At the ωB97M-V//ωB97X-D3(BJ) level, the gas-phase dissociative ionization e⁻ + AlMe2(hfac) → AlMe(hfac)⁺ + CH3 + 2 e⁻ (hfac: hexafluoroacetylacetonato) (remark: not checked against measurements) shows a thermochemical threshold at 0 K of 9.55 eV.